Simulation summary

Task: estimate the r2SCAN result for a neutral sodium monovacancy (site 2 of 2) in trigonal Na₃InCl₆ [P3̄1c] (40 atoms/cell).
Answer: maximum displacement of a host atom from its unrelaxed position 2.568 Å

Task: estimate the N12-SX result for the (001) surface of α-cristobalite SiO2 [P41212] (12.3 Å film).
Answer: calculated E_gap 5.68 eV
In the lab, bulk SiO2 (α-quartz, P3121) shows a band gap of 8.9 eV.

Q: What does PBEsol give for monoclinic TiV₃C₂AsP [Cm]?
A: The ΔEf is -0.81 eV per atom.

Q: What does PBEsol give for a neutral Zn vacancy (site 2 of 2) in MgBeZn2Te4 [P3m1] (32-atom cell, from the pure elements) (remark: doubtful)?
A: The E_f is 2.01 eV.

Q: What does HSE06 give for Pt5Sn [C2/m]?
A: The calculated E_gap is 0.00 eV.

Task: estimate the rev-vdW-DF2 result for hexagonal manganous bromide (MnBr₂) [P6₃mc].
Answer: lattice parameter a 3.834 Å, lattice parameter c 12.47 Å, ρ 4.492 g/cm^3, nearest-neighbor distance averaged over all atoms 2.683 Å and average interlayer distance d 6.236 Å
Measurements on MnBr2 (CdI2 type, P-3m1) find a density of 4.385 g/cm³ (298 K, pycnometry in toluene).

Task: estimate the PBEsol result for IrSb [P63/mmc].
Answer: volume 19.3 Å^3/atom

Q: What does PET-OMat-S (machine-learned potential) give for the (1 1 0) face of tetragonal Mg₄ZnGa [P4/mmm] (9.2 Å thick film)?
A: The E_surf is 0.59 J/m2.